{"compound": "RbKPtTe2", "space_group": "#44", "system": "sodium on the rubidium site, 1 in 8", "method": "HISS", "computed largest energy gap near the Fermi level [eV]": 1.813, "computed HOMO-LUMO gap [eV]": 1.813}
{"compound": "Sr2NiO3Cl", "space_group": "#129", "system": "(100) surface, 9.5 Å film", "method": "hybrid DFT (HSE06)", "remark": "doubtful: it includes the strain energy of another functional's geometry", "specific surface energy [J m⁻²]": 0.76}
{"compound": "InGaSTe", "system": "2D form", "method": "DFT (LDA)", "remark": "doubtful", "conduction band minimum below the vacuum level [eV]": 5.33}
{"compound": "Ti2GaC", "space_group": "#166", "system": "neutral gallium on the carbon site, 28-atom cell", "method": "DFT (r2SCAN)", "average displacement of first-nearest-neighbor atoms away from the defect site [angstrom]": 0.256, "maximum atomic displacement in the host lattice [angstrom]": 0.257}
{"compound": "In4P3Sb", "space_group": "#1", "system": "tin on the indium site (site 1 of 8), 1 in 16", "method": "DFT (PBEsol)", "ΔE_sub [eV]": 0.80}
{"compound": "K2Li2SnTe4", "system": "(110) film, about 9 Å thick (on the ordered crystal's own axes), with Se for the outermost Te", "method": "TM", "conduction band minimum below the vacuum level [eV]": 3.79}
{"compound": "AlGeTe3", "space_group": "#162", "system": "2D form, 2 layers", "method": "vdW-DF-cx", "ionization potential (IP) [eV]": 5.35}
{"compound": "AuCuAl", "space_group": "Ama2", "system": "neutral Al vacancy, 36-atom cell", "method": "DFT (PBEsol)", "density of electronic states g(E) within roughly 0.4 eV on either side of the Fermi level [states/eV per atom]": 0.291}
{"compound": "TiWCoRu5Al4", "space_group": "#25", "method": "BEEF-vdW", "density of electronic states g(E) within roughly 0.4 eV on either side of the Fermi level [states/eV per atom]": 0.394, "degree of spin polarisation around EF [%]": -2.93, "largest local spin magnetic moment μ_spin [μB]": 0.214}
{"compound": "La4Au2Ag3", "space_group": "#164", "system": "(10-10) surface, 8.8 Å film", "method": "PET-OMAD-S (machine-learned potential)", "specific surface energy [J m⁻²]": 0.98}
{"compound": "La2Cu2Ga", "space_group": "#71", "system": "(100) surface, 4.3 Å film", "method": "r2SCAN+SOC", "computed E_gap [eV]": 0.00}
{"compound": "BaSr2Ag6", "space_group": "#191", "method": "DFT (PBEsol)", "remark": "without LO-TO splitting", "highest phonon wavenumber at q = 0 (without LO–TO splitting) [cm-1]": 159}
{"compound": "Mn2B", "space_group": "#140", "system": "(100) surface, 7.5 Å film", "method": "DFT (r2SCAN)", "remark": "doubtful: it includes the strain energy of another functional's geometry", "specific surface energy [J m⁻²]": 2.80}
{"compound": "PtPd2Ni4", "space_group": "#160", "system": "(11-20) surface, 6.6 Å film", "method": "DFT (r2SCAN)", "average nearest-neighbor distance [angstrom]": 2.488, "separation of the film's two opposite outermost atomic planes [angstrom]": 5.391, "minimum distance between any two atoms [angstrom]": 2.341}
{"compound": "Zr4Co3NiGe4", "space_group": "#121", "method": "DFT (PBEsol)", "E_form [eV/atom]": -0.76}
{"compound": "Ni3Si", "space_group": "#194", "system": "iron on the nickel site, 1 in 18", "method": "DFT (PBEsol)", "ΔE_sub [eV]": 0.52}
{"compound": "Ba2Ag", "space_group": "#139", "method": "DFT (PBEsol)", "atomic volume [Å^3/atom]": 40.2}
{"compound": "SrCa3Sn2O8", "space_group": "#38", "method": "rigid-ion Morse (force field)", "remark": "doubtful: the cell and its end members may not have kept one structure", "formation energy referenced to the I4/mmm phases of Sr2SnO4 and Ca2SnO4 [meV per atom]": 9.253}
{"compound": "Sr2Au2Bi", "space_group": "#65", "system": "(110) surface, 13.5 Å film", "method": "WC", "remark": "doubtful", "work function [eV]": 2.73}
{"compound": "ScAlN2", "space_group": "#129", "system": "(001) surface, 8.4 Å film", "method": "hybrid DFT (HSE06)", "computed direct gap Eg,dir [eV]": 1.911}
{"compound": "Mn2HfWO8", "space_group": "Cmmm", "system": "(010) surface, 10.5 Å film", "method": "LDA+U", "remark": "not the ground state", "largest local spin magnetic moment μ_spin [μB]": 3.813}
{"compound": "B2 IrAl", "system": "lead on the aluminum site, 3.12% Pb", "method": "rev-vdW-DF2", "density of electronic states g(E) within roughly 0.4 eV on either side of the Fermi level [states/eV per atom]": 0.430}
{"compound": "Hf3Fe2Cu", "space_group": "P4/mmm", "system": "(110) surface, 8.7 Å film", "method": "hybrid DFT (HSE06)", "density of electronic states g(E) within roughly 0.2 eV on either side of the Fermi level [states/eV per atom]": 0.550}
{"compound": "Ti4Au4AlTl3", "space_group": "#215", "method": "HISS", "atomic volume [Å^3/atom]": 20.3}
{"compound": "MgTiOs2", "space_group": "#65", "method": "MS0", "atomic volume [Å^3/atom]": 14.7}
{"compound": "Cs2ZnSbH", "space_group": "P21/m", "method": "DFT (r2SCAN)", "remark": "doubtful", "average electron effective mass [m0]": 0.79}
{"compound": "Sr2LuBiO6", "space_group": "#12", "system": "neutral strontium interstitial, 30-atom cell", "method": "MN15", "remark": "doubtful", "computed largest energy gap near the Fermi level [eV]": 3.397}
{"compound": "RuCuAl4", "space_group": "#125", "method": "DFT (PBEsol)", "unit-cell edge length a [angstrom]": 5.938, "lattice constant c [angstrom]": 5.157, "mass per unit volume [g/cc]": 4.977, "average nearest-neighbor distance [angstrom]": 2.532, "minimum distance between any two atoms [angstrom]": 2.531}
{"compound": "WTi2VC4", "space_group": "#160", "system": "(11-20) surface, 4.5 Å film", "method": "hybrid DFT (HSE06)", "work function [eV]": 4.28}
{"compound": "Hf5N4", "space_group": "#166", "system": "oxygen on the nitrogen site (site 2 of 2), 1 in 16", "method": "DFT (PBEsol)", "density of electronic states g(E) within roughly 0.4 eV on either side of the Fermi level [states/eV per atom]": 0.431}
{"compound": "K2AuCoO4", "space_group": "#38", "system": "(010) surface, 8.8 Å film", "method": "hybrid DFT (HSE06)", "total magnetic moment per atom [μ_B/atom]": 0.25}
{"compound": "Sc5Ga3", "space_group": "#12", "system": "yttrium on the scandium site (site 3 of 4), 1 in 20", "method": "hybrid DFT (HSE06)", "ΔE_sub [eV]": 0.00}